{"compound": "am-SiO₂ with a surface OH concentration of 4.1 per nm²", "system": "surface O atom (bonded to H and Si, and to In of the adsorbate; donating an H bond to O; 1.3 Å below the adsorbate-free surface's top heavy atom) beside intact adsorbed InMe3, 0.69 nm⁻² coverage", "method": "PBEsol ΔSCF on r2SCAN+rVV10 geometries", "remark": "its lab check passed, but had no case like this; one small patch, and a learned potential made the glass; the surface is metastable, as it has a lower form", "O 1s binding energy (referenced to the vacuum level of the adsorbate-free surface, calibrated to one measured line) [eV]": 538.69, "O 1s chemical shift referenced to the substrate's own O 1s line [eV]": 0.53}